With r2SCAN+rVV10, we obtain for Ca3SbBr3 [Pm-3m] a distance to the next valence band of 0.00 eV. With r²SCAN, we obtain for MgBeGeO4 [#82] a distance to the next valence band of 0.16 eV. Calculations on C17H14O6S [P-1] with r2SCAN+rVV10 yield a distance to the next valence band of 0.00 eV. With r2SCAN+rVV10, we obtain for Rb3SiTe3 [#12] a distance to the next valence band of 0.16 eV. With r2SCAN+rVV10, we obtain for C24H28LiN8S4Sm [#82] a distance to the next valence band of 0.06 eV. Calculations on PbPmInBr6 [#163] with r2SCAN+rVV10 yield a distance to the next valence band of 0.00 eV. With r2SCAN+rVV10, we obtain for C17H11Cl2N3O [P-1] a distance to the next valence band of 0.02 eV. With r²SCAN, we obtain for NaZnPO4 [#14] a distance to the next valence band of 0.00 eV. With r²SCAN, we obtain for monoclinic Na2B12H12 a distance to the next valence band of 0.00 eV. Calculations on (ClO2)SbF6 [#13] with r2SCAN+rVV10 yield a distance to the next valence band of 0.00 eV. With r2SCAN+rVV10, we obtain for C6H18Cl2N2O4 [#1] a distance to the next valence band of 0.08 eV. With r2SCAN+rVV10, we obtain for CeSe4Br6 [#2] a distance to the next valence band of 0.22 eV. Calculations on BSe [#166] with r2SCAN+rVV10 yield a distance to the next valence band of 0.99 eV. Calculations on BaCaPdO3 [C2/m] with r²SCAN yield a distance to the next valence band of 0.02 eV. With r2SCAN+rVV10, we obtain for Rb4BeBr6 [Cm] a distance to the next valence band of 0.00 eV. With r2SCAN+rVV10, we obtain for Pb4(CO3)Cl6·H2O [#11] a distance to the next valence band of 0.01 eV. With r2SCAN+rVV10, we obtain for Li2BeBr4 [I-42m] a distance to the next valence band of 0.06 eV. Calculations on C18H6F18N2 [#2] with r2SCAN+rVV10 yield a distance to the next valence band of 0.02 eV. With r2SCAN+rVV10, we obtain for K2SbCl5 [#14] a distance to the next valence band of 0.00 eV. Calculations on Ag7TaS6 [#8] with r²SCAN yield a distance to the next valence band of 0.25 eV. With r²SCAN, we obtain for BaAlNpO6 [#149] a distance to the next valence band of 0.02 eV. With r2SCAN+rVV10, we obtain for Cs5Nb2S4Cl9 [#71] a distance to the next valence band of 0.99 eV. With r²SCAN, we obtain for SrLaON [#160] a distance to the next valence band of 0.00 eV. Calculations on Rb2LiSbBr6 [#225] with r2SCAN+rVV10 yield a distance to the next valence band of 0.73 eV. Calculations on Rb2CaBe2Se4 [#12] with r2SCAN+rVV10 yield a distance to the next valence band of 0.29 eV. With r2SCAN+rVV10, we obtain for Cs2LiVSe4 [#70] a distance to the next valence band of 0.00 eV. Calculations on KNa2CuBr4 [#63] with r2SCAN+rVV10 yield a distance to the next valence band of 0.00 eV. With r2SCAN+rVV10, we obtain for Bi3AsTe3S3 [#160] a distance to the next valence band of 0.30 eV. Calculations on SbPSe3 [#62] with r2SCAN+rVV10 yield a distance to the next valence band of 0.05 eV. Calculations on ordered Na0.5Li0.5O [#194] with r²SCAN yield a distance to the next valence band of 0.00 eV. Calculations on Dy5(BO3)2F9 [#15] with r²SCAN yield a distance to the next valence band of 0.00 eV. Calculations on Ca2B2O5 [#2] with r²SCAN yield a distance to the next valence band of 0.52 eV.